DFT results

At the rev-vdW-DF2 level, adsorbed Rh(CH3NC(CH3)NCH2) on Rh(111) shows a shortest bond from adsorbate Rh to surface Rh of 2.50 Å, a shortest bond from adsorbate C to surface Rh of 2.07 Å, a shortest bond from adsorbate N to surface Rh of 2.10 Å, a longest C-N bond length within the adsorbate of 1.47 Å, a Rh-C bond length within the adsorbate of 2.10 Å and a C-C bond length within the adsorbate of 1.51 Å.